First-principles data

C₂H₂ on unpassivated NiAl(110), intact molecule, surface coverage 1.08 nm^-2; r2SCAN+rVV10; surface deformation energy 0.48 eV; E(adsorbate in adsorbed geometry) − E(relaxed free adsorbate) 3.30 eV; interaction term of the adsorption energy, with adsorbate and surface in their deformed geometries -6.18 eV; non-local dispersion part of the adsorption energy -0.22 eV; ΔE_ZPE on adsorption 0.08 eV; top harmonic vibrational wavenumber of the adsorbate 3043 cm⁻¹
SiMe3(OEt) adsorbed on α-cristobalite SiO2(101) with 4.9 single silanols per nm², intact molecule, surface coverage 0.61 nm^-2; r2SCAN+rVV10; surface deformation energy 0.11 eV; E(adsorbate in adsorbed geometry) − E(relaxed free adsorbate) 0.03 eV; interaction term of the adsorption energy, with adsorbate and surface in their deformed geometries -1.01 eV; non-local dispersion part of the adsorption energy -0.35 eV
hydroxylated monoclinic HfO₂(1̄11) (2.3 terminal OH and 2.3 bridging OH per nm²) with adsorbed SiH₂, intact molecule, surface coverage 0.76 nm^-2; r2SCAN+rVV10; surface deformation energy 0.91 eV; E(adsorbate in adsorbed geometry) − E(relaxed free adsorbate) 0.10 eV; interaction term of the adsorption energy, with adsorbate and surface in their deformed geometries -3.66 eV; non-local dispersion part of the adsorption energy -0.18 eV; ΔE_ZPE on adsorption 0.17 eV; top harmonic vibrational wavenumber of the adsorbate 2123 cm⁻¹
SF₆/β-Si₃N₄(0001) with 6.0 NH₂ and 6.0 NH per nm², intact molecule, surface coverage 0.67 nm^-2; r2SCAN+rVV10; surface deformation energy 0.00 eV; E(adsorbate in adsorbed geometry) − E(relaxed free adsorbate) 0.00 eV; interaction term of the adsorption energy, with adsorbate and surface in their deformed geometries -0.26 eV; non-local dispersion part of the adsorption energy -0.19 eV
ZrCp(NMe2)3 adsorbed on bare RuAl(110), intact molecule, surface coverage 1.00 nm^-2; r2SCAN+rVV10; surface deformation energy 0.63 eV; E(adsorbate in adsorbed geometry) − E(relaxed free adsorbate) 1.65 eV; interaction term of the adsorption energy, with adsorbate and surface in their deformed geometries -5.22 eV; non-local dispersion part of the adsorption energy -1.32 eV
1,3-dimethylimidazol-2-ylidene adsorbed on Si(100)-(2×1), with one Cl on each dimer atom, intact molecule, surface coverage 0.85 nm^-2; r2SCAN+rVV10 (remark: a bond of the surface opens); surface deformation energy 2.94 eV; E(adsorbate in adsorbed geometry) − E(relaxed free adsorbate) 0.20 eV; interaction term of the adsorption energy, with adsorbate and surface in their deformed geometries -4.20 eV; non-local dispersion part of the adsorption energy -0.64 eV
SiH3(NMe2) adsorbed on TiN(111), with a full layer of NH in the places of the next N, intact molecule, surface coverage 1.08 nm^-2; r2SCAN+rVV10 (remark: an idealized termination); surface deformation energy 0.01 eV; E(adsorbate in adsorbed geometry) − E(relaxed free adsorbate) 0.00 eV; interaction term of the adsorption energy, with adsorbate and surface in their deformed geometries -0.49 eV; non-local dispersion part of the adsorption energy -0.33 eV
B₂H₆ on a Ge(100)-(2×1) slab whose dimer atoms each carry one H, intact molecule, surface coverage 0.78 nm^-2; r2SCAN+rVV10; surface deformation energy 0.00 eV; E(adsorbate in adsorbed geometry) − E(relaxed free adsorbate) 0.00 eV; interaction term of the adsorption energy, with adsorbate and surface in their deformed geometries -0.20 eV; non-local dispersion part of the adsorption energy -0.16 eV
atomic O adsorbed on bare diamond(100), with symmetric dimers (2×1), adsorbate loading of 0.99 per nm²; r2SCAN+rVV10; surface deformation energy 0.34 eV; interaction term of the adsorption energy, with adsorbate and surface in their deformed geometries -5.54 eV; non-local dispersion part of the adsorption energy -0.09 eV; ΔE_ZPE on adsorption 0.10 eV; top harmonic vibrational wavenumber of the adsorbate 1313 cm⁻¹